Computed values

compound & system & method & remark & reactive adsorption energy E_ads vs. gas-phase adsorbate (more negative = stronger binding) [eV] \\
\hline
F₂ at the CH₃-terminated Si(111) surface, one CH₃ per topmost Si & coverage 0.87 per nm², reacted: split into CH3F (with CH3 from the surface, unbound) and F (on Si), 1 F-F bond opened & r2SCAN+rVV10 & not checked against measurements & -6.05 \\
SiMe3Cl adsorbed on fluorinated wurtzite ZnO(0001), with 5.6 bridging F per nm² & coverage 0.92 per nm², reacted: split into SiC3H9F (with F from the surface, unbound) and Cl (on Zn), 1 Si-Cl bond opened & r2SCAN+rVV10 & not checked against measurements; the slab has an unscreened polarization field; other products may be lower & -1.98 \\
aniline adsorbed on chlorinated α-Al2O3(0001), with 5.1 terminal Cl and 5.1 bridging OH per nm² & coverage 0.73 per nm², reacted: C6H8N (with H from the surface, unbound) & RPBE-D3//r2SCAN+rVV10 & not checked against measurements; other products may be lower & -1.59 \\
F2 adsorbed on fluorinated bixbyite In2O3(111), with 3.4 bridging F per nm² & coverage 0.56 per nm², reacted: split into 2 × F (on In), 1 F-F bond opened & ωB97M-V//r2SCAN+rVV10 & not checked against measurements; other products may be lower & -3.44 \\
hexafluoroacetylacetone (enol) adsorbed on bare monoclinic HfO2(001) & coverage 0.95 per nm², reacted: split into C5HO2F6 (on Hf and O) and H (on O), 1 O-H bond opened & r2SCAN+rVV10 & not checked against measurements; the surface is metastable, as it has a lower form; other products may be lower & -4.32 \\